First-principles data

- hydrogenated amorphous carbon (a-C:H) with 36% H (modelled as C96H54), reaction C=C + NH3 → C(NH2)-CH of one molecule with one C=C bond, at one 1.35 Å bond picked as typical, with the attacked C bonded to 3 C, and the double bond's other C to 1 H and 2 C at angles of 120° and 124° to the bond, in the product: r2SCAN+rVV10 (remark: the glass is a bond-switching model) distance from the attacked C to the double bond's other C 1.53 Å, separation between the C under attack and the incoming molecule's N 1.47 angstrom, r(N_mol···H_transferred) 2.43 angstrom, distance from the double bond's other C to the transferred H 1.10 Å